DFT results

Crystal; Space group; Case; Method; Remark; Result
amorphous InGaZnO4 with 6.9 OH/nm²; -; gain peak (mostly the O-H stretch of weakly hydrogen-bonded OH bonded to two Zn) in the infrared difference spectrum (after less before, reacting groups only, field normal to the surface, 20 cm-1 line width) of the step O-H* + MoO2Cl2 → O-MoO2Cl* + HCl, A_cell = 1.2 nm²; r²SCAN+rVV10; "such values missed their lab check in r2SCAN+rVV10; one small patch, and a learned potential made the glass; the product may have lower forms"; harmonic wavenumber 3713 cm-1
amorphous In-Ga-Zn-O (In:Ga:Zn = 1:4:1); -; "Zn atom (neighbours O at 1.95, 1.99 and 2.07 Å; nearest metal Ga at 2.84 Å; 1.66 Å from the defect) at an O vacancy (charge +1; the missing O was bonded to 2 Ga and 1 Zn; nearest metals Ga at 1.7 Å, Zn at 1.7 Å, Ga at 2.9 Å, Ga at 3.1 Å and Ga at 3.3 Å)"; LAK on r²SCAN geometries; "a learned potential made the glass; this form is never the stable one in HSE06"; "net s spin on the atom (in its PAW sphere) 0.019 electrons; net p spin on the atom (in its PAW sphere) 0.020 electrons; net d spin on the atom (in its PAW sphere) 0.019 electrons"
ScF3(100) surface at a six-coordinate site; -; reaction Sc* + 3 F* + pyridine(g) → Sc vacancy + ScF3(py)(g) (py = pyridine) at a top Sc atom (originally bonded to 6 F), A = 1.62 nm² per surface cell; RPBE//r²SCAN+rVV10; "not checked against measurements; includes a rearrangement of the surface; the vacancy's form may be peculiar to r2SCAN+rVV10"; overall reaction energy per atom removed 2.95 eV
Zn(C2H5)2* → Zn(C2H5)* + C2H5* step on acac-precovered Mo(110) (2.3 acac nm⁻²); -; 1.75 nm² cell, acac: acetylacetonate; optB88-vdW//rev-vdW-DF2; "the same calculation in rev-vdW-DF2 missed its lab check on clean surfaces' barriers; the layer has a lower arrangement that the search missed"; energy of the transition state relative to the gas-phase reactant -1.09 eV
germanium vacancy (V_Ge) near the interface of SiO2 with (110)-oriented Si0.75Ge0.25 biaxially strained to match silicon; -; in the Si0.75Ge0.25, 2.9 Å away from interface 1, site bonded to 1 germanium and 3 silicon atoms; r2SCAN meta-GGA; "one site in one model; one charge is only metastable; the defect moves or rebonds away from this site; not converged with the cell's size; the same calculation in HSE06 missed its lab check"; "transition level above valence band of Si0.75Ge0.25 (+2/0) -0.26 eV; transition level above valence band of Si0.75Ge0.25 (-2/-3) 0.92 eV"
monoclinic hafnium dioxide; No. 14; barium incorporated on the hafnium sublattice paired with a vacant oxygen site, charge +1, spin 1/2, on the O site with 3 Hf at a mean 2.08 Å, about C1 symmetry, nucleus: O with 2 Hf at 2.07 to 2.25 Å, 1 O at 2.31 Å and 1 Ba at 2.42 Å, with the most spin; DD-PBE0 on HSE06 geometries; this charge is never the stable one; "isotropic ¹⁷O hyperfine coupling a -55.7 MHz; axial ¹⁷O hyperfine coupling b (A∥ = a + 2b) -106 MHz; quadrupole coupling eQVzz/h of ¹⁷O -11.9 MHz; net spin on the atom (in its Voronoi cell) 0.680 electrons"
elemental silicon (Si); -; substitutional gold paired with substitutional gallium, total magnetic moment 1 μB for q = +1 and 2 μB for q = 0; DD-r²SCAN; "the spin is unsure; from an extrapolated curve; such barriers missed their lab check, and real ones can be far lower"; classical capture barrier from the configuration-coordinate curves (hole capture at charge 0) 0.10 eV
Pd(111) with 1.0 F per nm² on its terrace; -; etch step *Pd + *F → PdF(g) (the Pd is an adatom, and takes F from the terrace), 1.05 nm² cell; r²SCAN+rVV10; r2SCAN+rVV10's magnetism here may be an artefact; Bader charge of the reacting F atom at the transition state -0.67 e
low-density amorphous SiO2 network; -; reaction Si-O + HCl → Si-Cl + H-O of one molecule with one Si-O bond, average of 3 typical bonds; r²SCAN on r²SCAN+rVV10 geometries; "barely checked against measurements; the glass is a bond-switching model; probably about 0.2 eV too low, to judge by coupled cluster on molecules"; "transition-state energy (relative to the free gas and the empty glass) 1.91 eV; activation barrier (from the molecule's lowest state beside the bond) 2.05 eV"
a rearranged form of fluorinated wurtzite ZnO(10-10), with F, after replacing 4.5 O per nm² by 2 F each; -; 1.34 nm² cell; r²SCAN+rVV10; a rebuilt layer, which a real surface needn't reach; number of broken back bonds in the cell 8
hydroxylated anatase TiO2(001), with 4.7 terminal OH per nm²; -; "reaction O-Ti(OtBu)3* + H2O → O-Ti(OH)(OtBu)2* + tBuOH (co-reactant's ligand exchange; following O-H* + Ti(OtBu)4 → O-Ti(OtBu)3* + tBuOH; the grafted Ti is bonded to one O and one OH of the surface), 1.28 nm² cell"; r²SCAN+rVV10; -; "zero-point correction to the activation barrier (from the adsorbed state) -0.08 eV; zero-point correction to the transition-state energy (relative to the separated reactants) 0.03 eV; zero-point correction to the adsorption energy before reaction 0.11 eV; zero-point correction to the reaction energy (from the separated reactants to the separated products) 0.06 eV"
gas-phase formation of RhHCl2 and GeH3Cl from RhCl3 and GeH4 via ligand exchange; -; -; ωB97M-V//ωB97X-D3(BJ); "not checked against measurements; a ground state's spin is unsure"; "reaction enthalpy at 298 K -88.7 kJ/mol; Gibbs energy of reaction at 100 °C and 1 bar -100.4 kJ/mol; Gibbs energy of reaction at 200 °C and 1 bar -103.8 kJ/mol; Gibbs energy of reaction at 300 °C and 1 bar -107.2 kJ/mol; Gibbs energy of reaction at 400 °C and 1 bar -110.6 kJ/mol"
the reaction SiH2Cl2* → SiHCl2* + H* on Co/Si-terminated CoSi(100) precovered with 1.3 iPr-amd per nm²; -; 1.56 nm² cell, iPr-amd: N,N'-diisopropylacetamidinate; harmonic transition-state theory on RPBE//rev-vdW-DF2; it may split as it lands; "log10 of the forward rate constant in s⁻¹ (200 °C) 10.6; log10 of the forward rate constant in s⁻¹ (300 °C) 11.1; log10 of the forward rate constant in s⁻¹ (400 °C) 11.5"
purple gold (AuAl2); No. 225; free-standing (110) slab, 0.42 nm thick,, conduction along [001] at 300 K, 2 atomic planes thick; RPBE on rescaled r²SCAN geometries; not checked against measurements; "ballistic conductance per width 3.76 G₀/nm; ballistic conductance per cross-sectional area 0.676 ×10¹⁵ S/m²; ratio to the bulk's ballistic conductance per area 0.931; ratio to the bulk's conductivity (at the same constant relaxation time) 0.775"
a-In-Zn-O (cation ratio In:Zn = 5:1); -; "O atom (bonded to 3 In and 1 Zn; 3.84 Å from the defect) at interstitial H (charge -1; as a hydroxyl; nearest metals In at 2.6 Å, In at 2.7 Å, In at 2.7 Å, In at 3.0 Å and In at 3.1 Å)"; r2SCAN meta-GGA; "such values missed their lab check; a learned potential made the glass; it may ionize in a larger cell; metals trap two of the electrons, and in HSE06 such forms are almost never as stable as charge +1; includes a lasting rearrangement of the glass"; "quadrupole coupling C_Q of ¹⁷O -2.49 MHz; field-gradient asymmetry η 0.83"
θ-aluminium oxide; No. 12; nitrogen incorporated on the oxygen sublattice, 3-fold Al-coordinated O site, mean distance 1.83 Å, total magnetic moment 1 μB for q = +2 and 0 μB for q = +1, metastable configuration for q = +1; HISS; such barriers missed their lab check, and real ones can be far lower; "Marcus capture barrier (electron capture at charge +2) 1.43 eV; classical capture barrier from the configuration-coordinate curves (hole capture at charge +1) 0.00 eV; Marcus capture barrier (hole capture at charge +1) 0.01 eV"